DFT results

compound	space group	system	theory	result
ScWN₃	R3c	-	DFT (r2SCAN)	density 7.733 g cm⁻³; mean nearest-neighbour (NN) spacing 1.940 Å; unit cell dimension a 5.330 Å; lattice parameter c 14.18 Å; mean Sc-site bond distance (CN = 6) 2.233 Å
LiTiPt₂	P4/mmm	-	DFT (PBEsol)	density 13.13 g cm⁻³; unit cell dimension a 3.172 Å; lattice parameter c 5.592 Å; mean Ti-site bond distance (CN = 12) 2.766 Å
MgCoC₄N₄Se₄	I4̄	-	DFT (PBEsol)	density 2.836 g cm⁻³; mean nearest-neighbour (NN) spacing 1.506 Å; unit cell dimension a 11.11 Å; lattice parameter c 4.773 Å; mean Mg-site bond distance (CN = 4) 2.611 Å
Ca₂CoO₃Br	P4/nmm	-	r2SCAN+D3(BJ)	density 4.375 g cm⁻³; mean nearest-neighbour (NN) spacing 2.137 Å; unit cell dimension a 3.717 Å; lattice parameter c 14.67 Å; mean Co-site bond distance (CN = 5) 1.865 Å
Cu₃Sn₄	P3̄m1	-	DFT (r2SCAN)	density 7.775 g cm⁻³; mean nearest-neighbour (NN) spacing 2.618 Å; unit cell dimension a 4.037 Å; lattice parameter c 10.07 Å; mean Cu-site bond distance (CN = 6) 2.642 Å
Mg2MnCl6	C2/m	spins alternating (110) planes	r2SCAN+rVV10	density 2.647 g cm⁻³; mean nearest-neighbour (NN) spacing 2.499 Å
Mn₂Co₃Ge	P3̄m1	-	DFT (PBEsol)	density 8.851 g cm⁻³; mean nearest-neighbour (NN) spacing 2.437 Å; unit cell dimension a 3.984 Å; lattice parameter c 4.904 Å; mean Mn-site bond distance (CN = 14) 2.605 Å
Nb5Cd	Cmmm	-	DFT (r2SCAN)	density 8.735 g cm⁻³; mean nearest-neighbour (NN) spacing 2.808 Å; unit cell dimension a 4.701 Å; length of lattice vector b 13.62 Å; lattice parameter c 3.425 Å; mean Cd-site bond distance (CN = 14) 3.086 Å